First-principles data

1. bilayer of α-In2Se3-type In2S3 (fourfold side down) on α-In2Se3-type In2S3 (fourfold side up) midway between AcBbA BcCaB and AcBbA CaAbC stacking, site order: bottom to top, uppercase = anion: LDA (remark: not checked against measurements; a layer's own planes slip at some shifts, so it may keep its form only by symmetry) ΔE relative to AcBbA BcCaB stacking 20.57 meV per unit cell, van der Waals gap (distance between facing atomic planes) 2.975 Å
2. w-Al₀.₇₅Sc₀.₂₅N:(Be,O) with Be substituting 8.33% of cations and O substituting 8.33% of anions, 0 GPa, Al₃₂Sc₁₂Be₄N₄₄O₄ quasirandom supercell, single configuration: r2SCAN √(C33^D/ρ) 9.28 km/s